{"formula": "intergranular diffusion of P along the Σ5 (310)[001] symmetrical tilt boundary in fcc Rh", "xc": "DFT-PBEsol", "remark": "the same calculation in r2SCAN missed its lab check", "migration barrier of the pair of substitutional P and a vacancy on Rh sites (along [001]) [eV]": 1.13, "migration barrier of the pair of substitutional P and a vacancy on Rh sites (along [1-30]) [eV]": 1.13, "migration barrier of the P interstitial or interstitialcy (along [001]) [eV]": 1.53, "migration barrier of the P interstitial or interstitialcy (along [1-30]) [eV]": 1.82}
{"formula": "*CH₂ICH → *CH₂CH + *I over W(110)", "xc": "harmonic transition-state theory on rev-vdW-DF2", "remark": "this method missed its lab check on barriers; the saddle is mainly another motion than the bond's breaking", "log10 of the forward rate constant in s⁻¹ (200 °C)": 12.1, "log10 of the forward rate constant in s⁻¹ (300 °C)": 12.1, "log10 of the forward rate constant in s⁻¹ (400 °C)": 12.1, "log10 of the backward rate constant in s⁻¹ (300 °C, per site at unit coverages)": -9.5}
{"formula": "a-Ta₂O₅ functionalized with OH at 4.7 groups/nm²", "case": "Ta atom (in C6H19N3OTa; bonded to 3 N and O, and to 2 O of the surface) of the adsorbed product of the step O-Ta(NMe2)4* + H2O → O-Ta(NMe2)3(OH)* + HNMe2 (earlier: Ta(NMe2)5 binds at O-H and loses NMe2 as HNMe2), surface concentration Γ = 0.79 nm⁻²", "xc": "r²SCAN on r²SCAN+rVV10 geometries", "remark": "one small patch, and a learned potential made the glass; the surface is metastable, as it has a lower form; the product may have lower forms", "Bader charge of Ta (ground state) [e]": 2.69, "Bader charge of Ta (with the core hole, counting its charge) [e]": 2.44, "adsorbate's gain of Bader electrons with the core hole (which overstates the charge transfer)": 0.24}
{"formula": "amorphous form of In₂O₃", "case": "O atom (bonded to 3 In; 3.61 Å from the defect) at two interstitial H from a split H2 (charge 0; as one H on metal and a hydroxyl; the metals nearest to either H are In at 1.9 Å, In at 2.1 Å, In at 2.6 Å, In at 2.6 Å and In at 3.1 Å)", "xc": "HSE06 on r²SCAN geometries", "remark": "such values missed their lab check; a learned potential made the glass; includes a lasting rearrangement of the glass", "quadrupole coupling C_Q of ¹⁷O [MHz]": 2.62}
{"formula": "second transition state in the aqueous cleavage of the Ge-Ge bond of GeH2(GeH3)-GeH3 (a cluster model of germanium) by water", "case": "4 further explicit waters, in pure water, direct path with no adduct; at this point: H transfer", "xc": "ωB97M-V/SMD//B3LYP-D4", "intrinsic atomic orbital charge on the central Ge [e]": 0.69, "intrinsic atomic orbital charge on the leaving Ge [e]": -0.20}
{"formula": "4H-SiC", "case": "iridium incorporated on the silicon sublattice (Ir_Si), 4H polytype, charge -2, spin 3/2, on the hexagonal site of Si, about C3v symmetry, nucleus: C with 4 Si at 1.86 to 1.91 Å, 4.77 Å from the atom with the most spin, mean of 6 alike", "xc": "DD-PBE0 on HSE06 geometries", "isotropic ¹³C hyperfine coupling a [MHz]": 8.29, "axial ¹³C hyperfine coupling b (A∥ = a + 2b) [MHz]": 0.84, "net spin on the atom (in its Voronoi cell) [electrons]": 0.023}
{"formula": "baddeleyite (ZrO₂)", "case": "oxygen vacancy neighboring magnesium incorporated on the zirconium sublattice (V_O–Mg_Zr), charge +1, spin 1/2, on the O site with 3 Zr at a mean 2.09 Å, about C1 symmetry, nucleus: Zr with 7 O at 2.03 to 2.27 Å, 2.21 Å from the atom with the most spin", "xc": "DFT-HSE06", "remark": "this charge is never the stable one", "quadrupole coupling eQVzz/h of ⁹¹Zr [MHz]": 22.0, "field-gradient asymmetry η": 0.88, "net spin on the atom (in its Voronoi cell) [electrons]": -0.010, "net s spin on the atom (in its PAW sphere) [electrons]": -0.002, "net p spin on the atom (in its PAW sphere) [electrons]": -0.001, "net d spin on the atom (in its PAW sphere) [electrons]": -0.008}
{"formula": "cubic InP", "sg": "F4̄3m", "case": "iridium incorporated on the indium sublattice (Ir_In), charge +2, atom: P with 1 Ir at 2.27 Å and 3 In at 2.66 Å, 2.3 Å from the defect", "xc": "r²SCAN ΔSCF", "remark": "such values missed their lab check, which had only other elements; one k-point can split like atoms by about 0.3 eV", "core-level P 2p binding-energy shift (relative to the perfect crystal) [eV]": 1.04, "initial-state part of the P 2p shift (relative to the perfect crystal) [eV]": 1.24, "final-state (screening) part of the P 2p shift (relative to the perfect crystal) [eV]": -0.20}
{"formula": "hydroxylated wurtzite ZnO(0001) surface with 5.6 OH per nm² in bridge sites", "case": "In atom (in C4H10In; bonded to 2 C, and to 2 O of the surface) of the adsorbed product of the step O-H* + InEt3 → O-InEt2* + C2H6, surface concentration Γ = 0.92 nm⁻²", "xc": "HSE06 ΔSCF on r²SCAN+rVV10 geometries", "remark": "not checked against measurements; the slab has an unscreened polarization field; the product may have lower forms", "core-level In 3d5/2 binding-energy shift (relative to In bonded to 3 C in gaseous InEt3) [eV]": -2.83}
{"formula": "clean monoclinic HfO₂(1̄11) surface", "case": "F atom (bonded to Si, and to Hf of the surface; F-Si 1.68 Å, F-surface Hf 2.32 Å) of intact adsorbed SiF4, surface concentration Γ = 0.76 nm⁻²", "xc": "r²SCAN ΔSCF on r²SCAN+rVV10 geometries", "remark": "its lab check passed, but had no case like this; at best metastable, as a reacted form is lower", "core-level F 1s binding energy (from the vacuum level of the adsorbate-free surface, calibrated to one measured line) [eV]": 692.08}
{"formula": "Q³ α-cristobalite SiO₂(101) surface (4.9 SiOH nm⁻²)", "case": "band of the torsion of OH bonded to Si (one mode per cell) at the reacting site after the step O-Ru(C5H5)* + H2O + H2O → O-Ru(OH)* + CpH + H2O (earlier: RuCp2 binds at O-H and loses Cp as CpH), simulation cell of 1.6 nm²", "xc": "r²SCAN+rVV10", "remark": "not checked against measurements; the product may have lower forms", "infrared intensity (per cell, field normal to the surface) [km/mol]": 2.9}
{"formula": "Si(100)-(2×1) surface with all dimers doubly occupied by Cl (one per dimer atom)", "case": "one impact of a neutral 50 eV Ar atom, incident at 30° from the normal, on a line that passes 1.19 Å from Cl 1.9 Å above the top and 1.03 Å from Si 1.2 Å below the top, slab at 0 K, at the moment of the greatest force on the projectile", "xc": "r²SCAN+rVV10 on r²SCAN geometries", "remark": "not checked against measurements; one trajectory, not a mean", "potential energy (relative to the slab at rest and the projectile far away) [eV]": 12.32}
{"formula": "Bi atom occupying an Zr site in amorphous Ru₅₀Zr₅₀", "case": "averaged over the different sites", "xc": "RPBE on r²SCAN geometries", "remark": "not checked against measurements; a learned potential made the glass; only 1 site gave a value", "substitution energy (against bulk Bi and bulk Zr) [eV]": 1.47}
{"formula": "gas-phase conversion of Ta(N(CH₃)₂)5 to Ta(N(CH₃)₂)4(SiH₃) by Si₂H₆ with elimination of SiH₃N(CH₃)₂", "xc": "transition-state theory with Eckart tunneling on r²SCAN-D4//ωB97X-D3(BJ)", "remark": "not checked against measurements", "log10 of the rate constant in cm³ molecule⁻¹ s⁻¹ (100 °C, high-pressure limit)": -32.2, "log10 of the rate constant in cm³ molecule⁻¹ s⁻¹ (200 °C, high-pressure limit)": -29.0, "log10 of the rate constant in cm³ molecule⁻¹ s⁻¹ (300 °C, high-pressure limit)": -26.9, "log10 of the rate constant in cm³ molecule⁻¹ s⁻¹ (400 °C, high-pressure limit)": -25.4}
{"formula": "bare zinc-blende ZnS(110)", "case": "etch step HCl(g) → Cl (on 1 Zn) + H (on 1 S), with the surface's Zn-S parted (HCl splitting its H-Cl bond, starting over Zn and S), 1.22 nm² cell", "xc": "transition-state theory on HSE06-D3(BJ)//r²SCAN+rVV10", "remark": "not checked against measurements; a lower path may exist", "log10 of the rate of crossing the barrier in s⁻¹ (from the gas at 1 Torr, per free site, 25 °C)": 2.0, "log10 of the rate of crossing the barrier in s⁻¹ (from the gas at 1 Torr, per free site, 250 °C)": 2.4, "log10 of the rate of crossing the barrier in s⁻¹ (from the gas at 1 Torr, per free site, 600 °C)": 2.7, "log10 of the rate constant of crossing the barrier in s⁻¹ (from the adsorbed state, 25 °C)": 2.5, "log10 of the rate constant of crossing the barrier in s⁻¹ (from the adsorbed state, 250 °C)": 7.0, "log10 of the rate constant of crossing the barrier in s⁻¹ (from the adsorbed state, 600 °C)": 9.4}
{"formula": "zircon-type HfSiO₄", "case": "scandium incorporated on the silicon sublattice (Sc_Si)", "xc": "DFT-r2SCAN", "remark": "this charge state isn't settled", "distance from the Sc atom to its nearest neighbour, O (charge +3) [Å]": 1.90, "displacement of the Sc atom from the lattice site (charge +3) [Å]": 1.66, "distance from the Sc atom to its nearest neighbour, O (charge +2) [Å]": 1.89, "displacement of the Sc atom from the lattice site (charge +2) [Å]": 1.38, "distance from the Sc atom to its nearest neighbour, O (charge -1) [Å]": 1.89, "displacement of the Sc atom from the lattice site (charge -1) [Å]": 0.00}